{"formula": "rhombohedral AuCsF6", "sg": "R-3m", "case": "-0.5% biaxial strain in the (0001) plane", "xc": "PBE0-1/3+SOC", "volume [Å^3/atom]": 19.5}
{"formula": "hexagonal RhW2C", "sg": "P63/mmc", "xc": "HSE", "calculated band gap [eV]": 0.00}
{"formula": "rhombohedral CrZnF6", "sg": "R-3", "case": "+2.4% uniaxial strain along [0001]", "xc": "GAM", "calculated band gap [eV]": 0.00}
{"formula": "orthorhombic ordered In0.25Ga0.25Al0.5Sb", "sg": "Pmm2", "xc": "MS1", "harmonic mean of the directional hole effective masses [m0]": 0.122}